Calculations on Ag2InAl [Pmm2] with r²SCAN yield a theoretical band gap of 0.0 eV. With r²SCAN+rVV10 shifted to the HSE06 gap, we obtain for C11H10N2O6 [P-1] a refractive index at 589 nm (at 41° from c) of 1.66, a refractive index at 589 nm (at 54° from a) of 1.86 and a refractive index at 589 nm (at 45° from b) of 1.92. Calculations on Pd13In5 [C2/m] with r²SCAN yield an electrons per atom (filled shells, Pd 4d) of 9.4, a band centre from the Fermi level (filled shells, Pd 4d) of -2.64 eV, an electrons per atom (filled shells, In 5s) of 1.1, a band centre from the Fermi level (filled shells, In 5s) of -6.16 eV, an electrons per atom (filled shells, In 5p) of 1.9 and a band centre from the Fermi level (filled shells, In 5p) of -3.68 eV. Calculations on MgNbPtCu [F-43m] with r²SCAN yield an absorption of a small sphere in water (400 to 700 nm) of 18 μm²/μm³ and an absorption of a small sphere in water (700 to 1350 nm) of 2.9 μm²/μm³. With r²SCAN+rVV10, we obtain for C14H14F3NO3 [P-1] a theoretical band gap of 2.2 eV. Calculations on NiRhCu [P21/m] with r²SCAN yield a mean Bader charge (Ni) of 0.13 e, a mean Bader charge (Rh) of -0.23 e and a mean Bader charge (Cu) of 0.10 e. With r²SCAN+rVV10, we obtain for K5AuO2Te [P4/mmm] an electron density of states mass of 1.5 m_e, an effective density of conduction states at 300 K of 4.8e+19 per cm³, a distance to the next conduction band of 2.21 eV, a hole mass of 3.4 m_e, a hole density of states mass of 5.3 m_e and an effective density of valence states at 300 K of 3.1e+20 per cm³. Calculations on Ta10Ge6B [P-31m] with r²SCAN yield a field gradient Vzz (Ge) of 8.88 ×10²¹ V/m², a field gradient's asymmetry (Ge) of 0.86, a quadrupole coupling size (Ge) of 42.1 MHz, a highest NQR line (Ge) of 6.58 MHz, a field gradient Vzz (B) of -0.24 ×10²¹ V/m² and a field gradient's asymmetry (B) of 0.00. With r²SCAN, we obtain for Ca3In2Ga2 [C2/m] a permittivity at 633 nm (ε1) of -2.7 and a permittivity at 633 nm (ε2) of 21. Calculations on Sc6SnP2S3 [C2/m] with r²SCAN yield an absorption of a small sphere in water (400 to 700 nm) of 19 μm²/μm³ and an absorption of a small sphere in water (700 to 1350 nm) of 11 μm²/μm³. Calculations on ScZrTa2C4 [I4/mmm] with r²SCAN yield an elastic constant (C11) of 562 GPa, an elastic constant (C12) of 125 GPa, an elastic constant (C13) of 116 GPa, an elastic constant (C33) of 599 GPa, an elastic constant (C44) of 201 GPa and an elastic constant (C66) of 191 GPa. Calculations on NbNiTeSe [Pmna] with r²SCAN+rVV10 yield a nearest neighbours (Ni–Se) of 2.40 Å, a nearest neighbours (Ni–Te) of 2.58 Å and a nearest neighbours (Nb–Se) of 2.62 Å. With r²SCAN, we obtain for Pb8Y6OF32 [R-3] an electrons per atom (filled shells, Pb 6s) of 1.9, a band centre from the valence band top (filled shells, Pb 6s) of -5.18 eV, an electrons per atom (filled shells, Pb 6p) of 0.7, a band centre from the valence band top (filled shells, Pb 6p) of -3.90 eV, an electrons per atom (filled shells, Y 4d) of 0.9 and a band centre from the valence band top (filled shells, Y 4d) of -4.24 eV. With r²SCAN+U, we obtain for NiPdGaF6 [C2/c] an electron effective mass of 6.80 electron masses. Calculations on Ni2AuSe3 [P-3m1] with r²SCAN yield a volume of 18 Å³ per atom. With r²SCAN, we obtain for AuAs [P42/mmc] a formation energy of 0.0 eV per atom. With r²SCAN+rVV10, we obtain for BiRuO5 [P1] a bulk over shear modulus of 2.06, a longitudinal sound speed of 2.79 km/s, a transverse sound speed of 1.52 km/s, a mean sound speed of 1.69 km/s, a Debye temperature of 201 K and a minimum lattice thermal conductivity of 0.52 W/(m K). Calculations on Ce8TiS17 [C2/m] with r²SCAN yield an energy above hull of 13 meV/atom, a cohesive energy of 5.40 eV/atom and a density of 4.77 g/cm³. Calculations on Cs3RbAg2P2 [Pm] with r²SCAN+rVV10 yield an electron density of states mass of 0.46 m_e, an effective density of conduction states at 300 K of 7.9e+18 per cm³, a distance to the next conduction band of 0.57 eV, a hole mass of 1.8 m_e, a hole density of states mass of 1.7 m_e and an effective density of valence states at 300 K of 5.7e+19 per cm³. With r²SCAN, we obtain for Y3Ag2Ga [P-3m1] an electrons per atom (filled shells, Ga 4p) of 2.7 and a band centre from the Fermi level (filled shells, Ga 4p) of -1.89 eV. Calculations on MgFeRhPt [F-43m] with r²SCAN yield a states at the Fermi level of 0.83 per eV per atom. Calculations on Sr2Rh4Ge3Sb [P-4m2] with r²SCAN yield a quadrupole coupling size (Sb) of 243 MHz and a highest NQR line (Sb) of 72.8 MHz. With r²SCAN, we obtain for Li3CeSb2 [P-3m1] a largest spin moment within a sphere of 1.06 μB. With r²SCAN, we obtain for Nb2VMo2 [R-3m] a states at the Fermi level of 0.71 per eV per atom.